Computed values

Formula; System; Functional; Remark; Calculated change in the gap between the host-like VBM and CBM on doping [eV]
Ta-doped rutile GeO2 (P42/mnm) with 4.17% of the Ge sites substituted (1.5×10²¹ cm⁻³); regularly spaced neutral dopants, constrained to the pristine r2SCAN cell, no SO coupling; r2SCAN; "the same calculation in HSE06 missed its lab check; dopant states pin the Fermi level, so the carrier count is an estimate"; 0.212
BP (F-43m) with Se on 3.12% of the P sites (1.3×10²¹ cm⁻³); periodic array of neutral dopants, at the undoped r2SCAN lattice, no spin-orbit coupling; TASK on r2SCAN geometries; the same calculation in HSE06 missed its lab check; -0.013
MgZnO2:In (Pmc2₁, No. 26) with In substituting for 3.12% of the Mg (6.6×10²⁰ cm⁻³); atomically ordered alloy, neutral dopants on a regular lattice, r2SCAN cell of the dopant-free crystal, SOC off; r2SCAN; the same calculation in HSE06 missed its lab check; -0.162
GaSb (F-43m) with Ge replacing 3.12% of the Sb atoms (5.5×10²⁰ cm⁻³); non-SOC calculation, ordered array of charge-neutral dopants, undoped r2SCAN+rVV10 cell parameters; TASK on r2SCAN geometries; the same calculation in HSE06 missed its lab check; -0.029
Te-substituted BAs (F-43m, As-site dopant fraction 6.25%, dopant concentration 2.3×10²¹ cm⁻³); regularly spaced neutral dopants, constrained to the pristine r2SCAN cell, no SO coupling; TASK on r2SCAN geometries; the same calculation in HSE06 missed its lab check; -0.089
beta-Ga2O3 (C2/m) containing 3.2×10²¹ tantalum atoms per cubic centimeter in place of 8.33% of its gallium atoms; ordered array of neutral impurities, 6 nearest-neighbor O, pure host's r2SCAN lattice, local symmetry Cs, spin-orbit coupling neglected; LAK on r2SCAN geometries; "the same calculation in HSE06 missed its lab check; dopant states pin the Fermi level, so the carrier count is an estimate"; 0.192
SrTiO3 in the cubic Pm-3m structure with 2.08% of the O atoms replaced by Cl (1.0×10²¹ cm⁻³); regularly spaced neutral dopants, constrained to the pristine r2SCAN cell, no SO coupling; LAK on r2SCAN geometries; "the same calculation in HSE06 missed its lab check; forms that distort the whole host were lower"; 0.112
Be-substituted InAlP2 (P-4m2, 6.25% of Al atoms replaced, dopant density 6.8×10²⁰ cm⁻³); atomically ordered alloy, neutral dopants on a regular lattice, r2SCAN cell of the dopant-free crystal, SOC off; HSE06 on r2SCAN geometries; this method missed its lab check; -0.047
P-substituted γ-InSe (R3m, 6.25% P on the Se site, 1.1×10²¹ cm⁻³); bulk layered, fixed cell of the undoped crystal (r2SCAN+rVV10), periodic neutral dopants, lower-half site (along z) with 3 In nearest neighbors, 3m site, SOC excluded; r2SCAN on r2SCAN+rVV10 geometries; "the same calculation in HSE06 missed its lab check; another form is close in energy, and other methods may prefer it"; -0.119
α-Ga2O3 (R-3c) doped with Mo on 3.12% of the Ga sites (1.3×10²¹ cm⁻³); regularly spaced neutral dopants, constrained to the pristine r2SCAN cell, no SO coupling; LAK on r2SCAN geometries; "not checked against measurements; other states lie between the host-like edges"; 0.136
AlSb (F-43m) with Te on 6.25% of the Sb sites (1.1×10²¹ cm⁻³); periodic array of neutral dopants, at the undoped r2SCAN+rVV10 lattice, no spin-orbit coupling; LAK on r2SCAN geometries; the same calculation in HSE06 missed its lab check; 0.024
Te-doped InAlP2 (P4̅m2), 6.25% Te_P, 1.4×10²¹ cm⁻³; atomically ordered alloy, neutral dopants on a regular lattice, r2SCAN cell of the dopant-free crystal, SOC off; LAK on r2SCAN geometries; the same calculation in HSE06 missed its lab check; -0.064
MgZnO2:Sb (Pmc2₁, No. 26) with Sb substituting for 3.12% of the Mg (6.6×10²⁰ cm⁻³); atomically ordered alloy, neutral dopants on a regular lattice, r2SCAN cell of the dopant-free crystal, SOC off; LAK on r2SCAN geometries; the same calculation in HSE06 missed its lab check; 0.150
P-substituted In2O3 (Ia-3, 3.12% of In atoms replaced, dopant density 9.5×10²⁰ cm⁻³); neutral dopants periodically arranged on sites of symmetry 2 with 6-fold oxygen coordination, undoped lattice constants from r2SCAN, SOC omitted; r2SCAN; the same calculation in HSE06 missed its lab check; -0.070
Be-substituted BAs (F-43m, B-site dopant fraction 3.12%, dopant concentration 1.1×10²¹ cm⁻³); regularly spaced neutral dopants, constrained to the pristine r2SCAN cell, no SO coupling; LAK on r2SCAN geometries; the same calculation in HSE06 missed its lab check; -0.060
N-substituted InP (F-43m, P-site dopant fraction 6.25%, dopant concentration 1.2×10²¹ cm⁻³); non-SOC calculation, ordered array of charge-neutral dopants, undoped r2SCAN+rVV10 cell parameters; LAK on r2SCAN geometries; the same calculation in HSE06 missed its lab check; -0.625
As-substituted ZnTe (F-43m, Te-site dopant fraction 6.25%, dopant concentration 1.1×10²¹ cm⁻³); non-SOC calculation, ordered array of charge-neutral dopants, undoped r2SCAN+rVV10 cell parameters; HSE06 on r2SCAN geometries; this method missed its lab check; -0.128
Cd-substituted GaAlAs2 (P-4m2, 3.12% of Al atoms replaced, dopant density 3.4×10²⁰ cm⁻³); atomically ordered alloy, neutral dopants on a regular lattice, r2SCAN cell of the dopant-free crystal, SOC off; LAK on r2SCAN geometries; the same calculation in HSE06 missed its lab check; -0.090
Na-substituted ZnTe (F-43m, Zn-site dopant fraction 6.25%, dopant concentration 1.1×10²¹ cm⁻³); non-SOC calculation, ordered array of charge-neutral dopants, undoped r2SCAN+rVV10 cell parameters; HSE06 on r2SCAN geometries; this method missed its lab check; 0.028
S-substituted In2O3 (Ia-3, 1.04% of O atoms replaced, dopant density 4.8×10²⁰ cm⁻³); regularly spaced neutral dopants, constrained to the pristine r2SCAN cell, no SO coupling; TASK on r2SCAN geometries; "the same calculation in HSE06 missed its lab check; other states lie between the host-like edges"; 0.046
MgZnO2:Si (space group Pmc2₁) with Si substituting 6.25% of Mg, [Si_Mg] = 1.3×10²¹ cm⁻³; atomically ordered alloy, neutral dopants on a regular lattice, r2SCAN cell of the dopant-free crystal, SOC off; TASK on r2SCAN geometries; the same calculation in HSE06 missed its lab check; -0.255
InAs (F-43m) with Mn replacing 3.12% of the In atoms (5.6×10²⁰ cm⁻³); non-SOC calculation, ordered array of charge-neutral dopants, undoped r2SCAN+rVV10 cell parameters; LAK on r2SCAN geometries; the same calculation in HSE06 missed its lab check; 0.018
GaP (F-43m) with B replacing 3.12% of the Ga atoms (7.7×10²⁰ cm⁻³); regularly spaced neutral dopants, constrained to the pristine r2SCAN cell, no SO coupling; TASK on r2SCAN geometries; the same calculation in HSE06 missed its lab check; -0.057
substitutionally doped 2H-MoS2 (P63/mmc, F on S, site fraction 6.25%, N_F = 2.3×10²¹ cm⁻³); no SOC, bulk layered, periodic neutral dopants at the undoped r2SCAN+rVV10 lattice constants, m site; LAK on r2SCAN+rVV10 geometries; "not checked against measurements; another form is close in energy, and other methods may prefer it; other states lie between the host-like edges"; 0.048